Computed values

Formula & Space group & Theory & Result \\
\hline
(131)-oriented Y$_{3}$Mg$_{2}$Pd$_{3}$ surface & Cmcm, orthorhombic & DFT-r2SCAN & surface energy 1.06 J/m² \\
HgZnSe2 & I-42d & DFT-r2SCAN & energy of formation -0.55 eV per atom \\